Relaxed structures from a DFT study of Re on Si's site at the 90° Shockley partial in Si (Fd-3m)

They can include metastable forms and reference structures, such as a clean host or a free molecule. Learned potentials proposed many of the starting structures, and made any amorphous part.

The defect in the dipole's cell (ReSi575, charge -1), relaxed in r2SCAN:
576
Lattice="18.8433 -18.9121 -0.0004 21.0148 18.9121 -0.0003 0 0 15.3992" pbc="T T T"
Si 16.434 -13.012 0.037
Si 23.085 -12.987 0.043
Si 18.652 -12.217 0.033
Si 25.259 -12.147 0.036
Si 11.929 -9.859 0.029
Si 7.477 -6.658 0.049
Si 9.707 -5.788 0.046
Si 35.297 2.739 0.046
Si 30.733 3.339 0.035
Si 32.937 6.652 0.04
Si 26.258 9.054 0.005
Si 28.498 9.855 0.035
Si 15.16 12.175 0.011
Si 21.753 12.208 0.026
Si 17.336 12.997 0.019
Si 23.968 12.996 0.041
Si 20.999 -16.152 0.091
Si 16.509 -15.377 0.067
Si 9.697 -3.372 0.065
Si 5.063 -2.749 0.101
Si 37.819 -0.409 0.107
Si 35.483 0.367 0.094
Si 8.646 2.898 0.127
Si 4.334 3.57 0.096
Si 30.715 5.77 0.054
Si 17.23 15.347 0.053
Si 23.866 15.356 0.078
Si 19.401 16.16 0.063
Si 2.465 0.401 0.176
Si 4.726 -0.394 0.253
Si 9.09 0.619 0.53
Si 30.818 -0.299 0.81
Si 11.362 0.628 1.424
Si 28.724 -0.651 1.687
Si 15.751 -0.398 1.696
Si 26.409 -3.626 1.826
Si 13.153 -3.476 1.824
Si 19.907 -3.545 1.837
Si 32.793 -3.481 1.833
Si 28.619 -2.966 1.804
Si 15.455 -2.744 1.823
Si 22.143 -2.739 1.834
Si 22.395 -0.387 1.795
Si 18.016 0.39 1.764
Si 24.641 0.411 1.768
Si 18.29 2.739 1.819
Si 11.775 2.91 1.784
Si 20.527 3.543 1.839
Si 13.991 3.595 1.804
Si 14.053 5.935 1.841
Si 21.94 -9.856 1.918
Si 15.294 -9.842 1.926
Si 28.528 -9.785 1.864
Si 17.525 -9.058 1.916
Si 24.135 -9.051 1.91
Si 30.748 -6.764 1.851
Si 17.562 -6.695 1.877
Si 24.154 -6.712 1.874
Si 26.356 -5.952 1.852
Si 13.088 -5.857 1.878
Si 19.796 -5.904 1.872
Si 32.887 -5.858 1.886
Si 24.963 2.755 1.856
Si 27.257 3.499 1.869
Si 20.636 5.902 1.87
Si 27.335 5.873 1.907
Si 16.26 6.701 1.862
Si 22.869 6.695 1.885
Si 9.688 6.809 1.859
Si 16.28 9.046 1.892
Si 22.902 9.059 1.915
Si 11.911 9.828 1.86
Si 18.478 9.849 1.907
Si 25.133 9.846 1.932
Si 18.438 12.203 1.937
Si 17.665 -16.152 1.996
Si 19.868 -15.361 2.004
Si 13.085 -13.017 1.969
Si 19.772 -13.005 1.963
Si 15.311 -12.213 1.959
Si 21.972 -12.208 1.959
Si 10.815 -9.03 1.956
Si 10.829 -6.624 1.958
Si 6.32 -5.887 1.978
Si 6.245 -3.515 2.012
Si 34.972 -2.75 1.986
Si 8.467 -2.648 2.026
Si 38.931 0.395 2.035
Si 31.934 2.71 2.042
Si 5.436 2.771 2.03
Si 34.17 3.525 1.994
Si 7.565 3.665 2.037
Si 7.51 5.998 1.966
Si 29.597 6.625 1.963
Si 29.609 9.03 1.963
Si 25.108 12.217 1.961
Si 20.634 13.003 1.951
Si 20.522 15.362 1.985
Si 22.72 16.152 2.003
Si 1.355 -0.405 2.069
Si 34.559 -0.411 2.124
Si 5.803 0.423 2.197
Si 8.083 -0.311 2.387
Si 32.301 0.389 2.451
Si 12.38 -0.305 3.421
Si 27.917 0.349 3.634
Si 14.678 0.403 3.599
Si 25.422 -2.754 3.75
Si 12.03 -2.647 3.741
Si 19.081 -0.403 3.706
Si 25.67 -0.399 3.696
Si 21.332 0.406 3.727
Si 15 2.748 3.722
Si 17.226 3.531 3.748
Si 10.772 3.762 3.733
Si 18.637 -9.846 3.847
Si 25.227 -9.826 3.839
Si 14.169 -9.052 3.848
Si 20.852 -9.053 3.839
Si 27.424 -9.048 3.795
Si 14.201 -6.67 3.809
Si 20.885 -6.695 3.804
Si 27.429 -6.729 3.781
Si 29.649 -6.047 3.773
Si 16.456 -5.905 3.799
Si 23.099 -5.894 3.797
Si 29.652 -3.742 3.755
Si 16.557 -3.542 3.756
Si 23.202 -3.537 3.767
Si 18.82 -2.755 3.76
Si 28.374 2.684 3.794
Si 21.608 2.756 3.768
Si 23.866 3.55 3.783
Si 17.328 5.887 3.779
Si 23.972 5.912 3.813
Si 10.78 6.068 3.771
Si 13 6.747 3.768
Si 19.544 6.691 3.798
Si 26.225 6.684 3.833
Si 19.575 9.05 3.825
Si 13.003 9.069 3.783
Si 21.789 9.846 3.842
Si 15.188 9.877 3.797
Si 15.144 12.228 3.806
Si 20.995 -16.154 3.934
Si 16.544 -15.353 3.924
Si 16.45 -12.992 3.889
Si 23.078 -12.994 3.89
Si 18.665 -12.206 3.885
Si 25.252 -12.159 3.885
Si 11.929 -9.852 3.881
Si 7.476 -6.654 3.9
Si 9.709 -5.788 3.895
Si 9.698 -3.371 3.915
Si 31.777 -2.846 3.876
Si 5.065 -2.748 3.945
Si 35.344 2.764 3.932
Si 30.717 3.394 3.944
Si 4.33 3.565 3.942
Si 30.707 5.806 3.912
Si 32.945 6.66 3.897
Si 26.256 9.062 3.859
Si 28.496 9.86 3.886
Si 21.755 12.208 3.869
Si 17.336 13.008 3.86
Si 23.97 12.997 3.887
Si 17.233 15.36 3.902
Si 23.869 15.359 3.921
Si 19.41 16.164 3.917
Si 37.913 -0.394 3.996
Si 2.456 0.399 3.999
Si 35.646 0.404 4.031
Si 8.645 2.9 3.975
Si 4.721 -0.393 4.085
Si 31.298 -0.597 4.412
Si 9.088 0.621 4.379
Si 11.359 0.629 5.272
Si 29.058 -0.611 5.39
Si 15.754 -0.397 5.554
Si 18.021 0.389 5.631
Si 24.648 0.409 5.642
Si 11.774 2.912 5.633
Si 28.522 -9.797 5.716
Si 30.741 -6.784 5.706
Si 17.563 -6.694 5.73
Si 24.169 -6.695 5.726
Si 13.089 -5.854 5.73
Si 19.796 -5.903 5.726
Si 26.375 -5.927 5.705
Si 26.436 -3.59 5.681
Si 13.154 -3.474 5.676
Si 19.907 -3.544 5.693
Si 28.65 -2.903 5.664
Si 15.457 -2.743 5.676
Si 22.143 -2.74 5.692
Si 22.4 -0.388 5.657
Si 18.29 2.739 5.674
Si 24.969 2.755 5.707
Si 20.527 3.542 5.698
Si 27.269 3.499 5.728
Si 13.99 3.599 5.653
Si 14.052 5.939 5.689
Si 20.636 5.901 5.722
Si 16.258 6.709 5.696
Si 22.868 6.696 5.742
Si 9.684 6.799 5.71
Si 16.278 9.056 5.712
Si 11.906 9.812 5.711
Si 18.48 9.849 5.748
Si 13.089 -13.015 5.827
Si 19.785 -12.994 5.815
Si 15.317 -12.211 5.812
Si 21.982 -12.2 5.811
Si 15.295 -9.84 5.778
Si 21.948 -9.845 5.769
Si 17.527 -9.057 5.768
Si 10.817 -9.024 5.81
Si 24.145 -9.039 5.761
Si 10.83 -6.619 5.81
Si 32.919 -5.971 5.766
Si 6.319 -5.884 5.829
Si 32.856 -3.638 5.791
Si 34.991 -2.761 5.842
Si 27.336 5.876 5.759
Si 7.505 5.992 5.817
Si 29.595 6.64 5.826
Si 29.609 9.042 5.816
Si 22.901 9.06 5.767
Si 25.132 9.848 5.787
Si 18.443 12.202 5.775
Si 25.107 12.219 5.812
Si 20.641 12.999 5.796
Si 20.539 15.355 5.829
Si 17.691 -16.14 5.854
Si 19.888 -15.35 5.856
Si 6.243 -3.511 5.861
Si 8.465 -2.647 5.874
Si 1.412 -0.401 5.926
Si 39.025 0.412 5.899
Si 31.956 2.662 5.893
Si 5.429 2.768 5.879
Si 34.178 3.525 5.856
Si 7.56 3.66 5.887
Si 22.734 16.151 5.851
Si 34.618 -0.413 6
Si 5.788 0.419 6.043
Si 8.074 -0.31 6.233
Si 32.34 0.321 6.249
Si 12.373 -0.304 7.269
Si 28.088 0.321 7.4
Si 14.667 0.406 7.447
Si 25.789 -0.393 7.515
Si 27.425 -9.048 7.645
Si 27.433 -6.728 7.633
Si 29.652 -6.05 7.626
Si 23.11 -5.885 7.649
Si 29.66 -3.745 7.606
Si 16.562 -3.539 7.609
Si 23.219 -3.527 7.619
Si 18.827 -2.752 7.617
Si 25.443 -2.737 7.604
Si 12.026 -2.646 7.591
Si 19.105 -0.402 7.57
Si 21.37 0.402 7.602
Si 28.409 2.671 7.637
Si 14.996 2.75 7.57
Si 21.619 2.755 7.623
Si 17.219 3.54 7.594
Si 23.881 3.541 7.643
Si 10.769 3.758 7.584
Si 17.323 5.898 7.622
Si 10.777 6.064 7.623
Si 12.996 6.744 7.621
Si 19.541 6.693 7.645
Si 13.001 9.066 7.64
Si 16.458 -12.987 7.742
Si 23.08 -12.993 7.743
Si 18.673 -12.201 7.736
Si 25.253 -12.158 7.737
Si 11.933 -9.848 7.734
Si 18.643 -9.841 7.698
Si 25.228 -9.824 7.691
Si 14.173 -9.048 7.7
Si 20.858 -9.048 7.691
Si 14.203 -6.667 7.661
Si 20.894 -6.689 7.655
Si 16.459 -5.902 7.651
Si 9.706 -5.786 7.746
Si 23.976 5.906 7.667
Si 26.23 6.676 7.691
Si 19.574 9.05 7.671
Si 26.257 9.058 7.711
Si 15.207 9.816 7.651
Si 21.788 9.848 7.692
Si 28.496 9.861 7.741
Si 15.186 12.143 7.669
Si 21.755 12.208 7.72
Si 17.355 12.987 7.707
Si 23.969 12.998 7.739
Si 17.264 15.338 7.744
Si 20.998 -16.153 7.793
Si 16.558 -15.347 7.777
Si 7.474 -6.652 7.751
Si 9.695 -3.369 7.765
Si 31.8 -2.903 7.751
Si 5.066 -2.747 7.798
Si 37.986 -0.396 7.831
Si 35.364 2.763 7.787
Si 8.642 2.898 7.825
Si 30.74 3.393 7.787
Si 4.332 3.566 7.796
Si 30.722 5.805 7.759
Si 32.955 6.666 7.752
Si 23.871 15.359 7.775
Si 19.435 16.155 7.76
Si 4.728 -0.392 7.949
Si 2.468 0.401 7.872
Si 35.754 0.412 7.855
Si 31.365 -0.64 8.232
Si 9.081 0.618 8.228
Si 11.353 0.626 9.123
Si 29.15 -0.597 9.253
Si 15.744 -0.396 9.398
Si 26.462 -3.576 9.533
Si 13.151 -3.474 9.525
Si 19.923 -3.538 9.544
Si 28.678 -2.88 9.515
Si 15.452 -2.742 9.524
Si 22.167 -2.733 9.547
Si 22.496 -0.388 9.517
Si 18.005 0.396 9.469
Si 24.802 0.388 9.513
Si 18.286 2.747 9.52
Si 11.771 2.908 9.483
Si 20.525 3.548 9.543
Si 13.987 3.595 9.503
Si 14.051 5.934 9.54
Si 15.301 -9.837 9.63
Si 21.951 -9.843 9.621
Si 28.523 -9.794 9.568
Si 17.532 -9.053 9.619
Si 24.148 -9.033 9.612
Si 30.742 -6.772 9.566
Si 17.571 -6.689 9.581
Si 24.179 -6.688 9.577
Si 32.948 -6.04 9.601
Si 13.087 -5.855 9.58
Si 19.806 -5.898 9.577
Si 26.386 -5.915 9.556
Si 32.918 -3.727 9.607
Si 25.003 2.744 9.56
Si 27.3 3.47 9.584
Si 20.632 5.907 9.571
Si 27.351 5.854 9.609
Si 16.261 6.694 9.555
Si 22.866 6.698 9.59
Si 9.685 6.801 9.561
Si 16.286 9.034 9.579
Si 22.899 9.061 9.617
Si 11.903 9.82 9.567
Si 18.483 9.838 9.599
Si 25.131 9.847 9.637
Si 18.451 12.188 9.628
Si 20.643 12.997 9.65
Si 17.683 -16.149 9.715
Si 19.881 -15.354 9.712
Si 13.101 -13.014 9.68
Si 19.782 -12.997 9.669
Si 15.324 -12.207 9.664
Si 21.981 -12.199 9.663
Si 10.816 -9.025 9.661
Si 10.828 -6.62 9.659
Si 6.317 -5.884 9.68
Si 6.242 -3.512 9.714
Si 35.023 -2.784 9.673
Si 8.464 -2.648 9.726
Si 31.977 2.685 9.744
Si 5.432 2.769 9.732
Si 34.196 3.526 9.713
Si 7.562 3.661 9.739
Si 7.506 5.993 9.669
Si 29.607 6.625 9.681
Si 29.613 9.031 9.665
Si 25.105 12.219 9.663
Si 20.541 15.353 9.686
Si 22.734 16.151 9.706
Si 1.398 -0.402 9.794
Si 34.75 -0.422 9.795
Si 39.001 0.401 9.784
Si 5.794 0.421 9.902
Si 32.524 0.365 9.944
Si 8.077 -0.311 10.088
Si 12.372 -0.304 11.12
Si 14.667 0.405 11.296
Si 12.026 -2.647 11.441
Si 19.093 -0.4 11.394
Si 25.956 -0.411 11.42
Si 28.366 0.28 11.411
Si 21.353 0.405 11.408
Si 14.996 2.749 11.421
Si 17.22 3.538 11.448
Si 10.77 3.757 11.434
Si 18.641 -9.847 11.549
Si 25.237 -9.813 11.541
Si 14.17 -9.05 11.55
Si 20.858 -9.048 11.542
Si 27.434 -9.03 11.496
Si 14.202 -6.669 11.509
Si 20.901 -6.688 11.506
Si 27.451 -6.703 11.485
Si 29.665 -5.991 11.485
Si 16.456 -5.903 11.498
Si 23.12 -5.88 11.501
Si 29.68 -3.667 11.484
Si 16.558 -3.54 11.454
Si 23.244 -3.522 11.472
Si 31.883 -2.963 11.525
Si 18.821 -2.751 11.457
Si 25.48 -2.732 11.467
Si 28.463 2.657 11.495
Si 21.619 2.757 11.463
Si 23.884 3.542 11.479
Si 17.324 5.895 11.482
Si 23.978 5.906 11.51
Si 10.778 6.062 11.473
Si 12.996 6.742 11.471
Si 19.54 6.695 11.499
Si 26.234 6.67 11.532
Si 13.001 9.062 11.489
Si 19.572 9.053 11.529
Si 15.207 9.812 11.51
Si 21.787 9.847 11.544
Si 15.186 12.136 11.538
Si 21 -16.153 11.644
Si 16.529 -15.367 11.632
Si 16.446 -13.004 11.596
Si 23.083 -12.989 11.594
Si 18.662 -12.209 11.588
Si 25.257 -12.151 11.588
Si 11.934 -9.851 11.582
Si 7.475 -6.656 11.6
Si 9.706 -5.787 11.596
Si 9.695 -3.371 11.616
Si 4.334 3.569 11.647
Si 30.736 5.779 11.609
Si 32.952 6.664 11.6
Si 26.259 9.053 11.557
Si 28.497 9.857 11.587
Si 21.753 12.207 11.575
Si 17.356 12.973 11.554
Si 23.968 12.998 11.592
Si 17.263 15.316 11.594
Si 23.867 15.358 11.629
Si 19.425 16.15 11.615
Si 5.063 -2.748 11.651
Si 37.92 -0.408 11.713
Si 2.465 0.4 11.731
Si 35.332 2.725 11.662
Si 8.643 2.897 11.677
Si 30.775 3.363 11.687
Si 4.726 -0.393 11.803
Si 35.653 0.357 11.794
Si 31.965 -0.671 11.96
Si 9.084 0.618 12.081
Si 11.356 0.627 12.974
Si 15.749 -0.397 13.244
Si 22.435 -0.389 13.319
Si 18.014 0.393 13.312
Si 24.705 0.393 13.278
Si 11.774 2.91 13.334
Si 28.52 -9.798 13.416
Si 30.734 -6.783 13.41
Si 17.56 -6.701 13.427
Si 24.197 -6.673 13.429
Si 13.087 -5.855 13.429
Si 19.794 -5.906 13.421
Si 26.408 -5.882 13.41
Si 13.152 -3.474 13.374
Si 19.909 -3.545 13.384
Si 26.52 -3.535 13.392
Si 28.735 -2.769 13.412
Si 15.454 -2.742 13.372
Si 22.148 -2.738 13.381
Si 29.461 -0.485 13.446
Si 18.289 2.742 13.369
Si 24.994 2.742 13.395
Si 20.527 3.545 13.388
Si 27.299 3.466 13.418
Si 13.989 3.596 13.353
Si 14.052 5.935 13.391
Si 20.634 5.905 13.42
Si 16.259 6.702 13.413
Si 22.868 6.696 13.436
Si 9.683 6.798 13.41
Si 16.281 9.047 13.446
Si 11.898 9.814 13.412
Si 13.056 -13.077 13.522
Si 19.783 -12.996 13.517
Si 15.284 -12.243 13.51
Si 21.983 -12.195 13.512
Si 15.284 -9.863 13.477
Si 21.958 -9.838 13.47
Si 17.516 -9.068 13.467
Si 10.815 -9.027 13.508
Si 24.156 -9.021 13.462
Si 10.829 -6.622 13.508
Si 32.926 -6.035 13.465
Si 6.318 -5.887 13.53
Si 32.889 -3.729 13.485
Si 35.005 -2.805 13.505
Si 34.055 3.442 13.54
Si 27.351 5.851 13.451
Si 7.505 5.992 13.518
Si 29.608 6.622 13.519
Si 29.612 9.027 13.511
Si 22.9 9.06 13.466
Si 18.479 9.847 13.458
Si 25.132 9.845 13.483
Si 18.441 12.2 13.491
Si 25.106 12.217 13.512
Si 20.637 12.997 13.504
Si 20.529 15.352 13.54
Si 17.68 -16.151 13.559
Si 19.879 -15.354 13.559
Si 6.243 -3.514 13.564
Si 8.464 -2.648 13.577
Si 34.31 -0.53 13.568
Si 1.388 -0.405 13.649
Si 38.985 0.397 13.631
Si 31.885 2.325 13.598
Si 5.433 2.768 13.582
Si 7.562 3.66 13.589
Si 22.725 16.149 13.56
Si 5.795 0.42 13.752
Si 8.079 -0.311 13.939
Re 31.872 -0.07 14.173
Si 12.377 -0.305 14.969
Si 27.943 0.324 15.125
Si 14.673 0.404 15.144
Si 31.843 -2.553 15.231
Si 19.094 -0.403 15.243
Si 25.687 -0.402 15.223
Si 27.44 -9.02 15.343
Si 20.885 -6.698 15.35
Si 27.465 -6.692 15.33
Si 29.685 -5.976 15.329
Si 16.455 -5.905 15.346
Si 23.099 -5.893 15.343
Si 29.77 -3.655 15.297
Si 16.558 -3.542 15.303
Si 23.207 -3.539 15.309
Si 18.822 -2.754 15.305
Si 25.426 -2.749 15.295
Si 12.028 -2.647 15.29
Si 21.352 0.404 15.253
Si 14.999 2.748 15.27
Si 21.616 2.755 15.31
Si 17.222 3.536 15.297
Si 23.878 3.541 15.319
Si 10.772 3.76 15.285
Si 17.325 5.893 15.333
Si 10.779 6.065 15.323
Si 12.998 6.744 15.32
Si 19.542 6.694 15.348
Si 13.001 9.065 15.337
Si 18.632 -9.855 15.395
Si 25.241 -9.809 15.389
Si 14.166 -9.054 15.396
Si 20.848 -9.057 15.387
Si 14.201 -6.672 15.357
Si 28.388 2.656 15.367
Si 23.977 5.905 15.356
Si 26.232 6.673 15.374
Si 19.573 9.052 15.379
Si 15.197 9.84 15.376
Si 21.787 9.847 15.394
